Simulation summary

Within r2SCAN+rVV10, a top Ga atom (originally bonded to 5 F) carrying 3 OH (the surface has 3 F fewer) on GaF3(01-12) at its fivefold site (2.01 nm² cell) is found to have a Bader charge on Ga of 2.12 e, a total net charge on the ligands (Bader) of -1.88 e, an outward displacement of the Ga atom of 0.02 angstrom, a length of the shortest bond between Ga and a surface atom of 1.88 angstrom and a number of surface bonds retained by the Ga atom of 2. Within r2SCAN+rVV10, a neutral Ga atom on In's site in InSb(110) surface without adsorbates (slab model with a 1.80 nm² lateral cell) is found to have a q(Ga) from Bader partitioning, first atomic layer of 0.33 e, a Ga Bader charge, second atomic layer of 0.37 e, a net atomic charge of Ga from Bader analysis, third layer of 0.39 e, a Ga Bader charge (4th atomic layer) of 0.40 e and a QTAIM charge of the Ga atom in the sixth atomic layer of 0.41 e.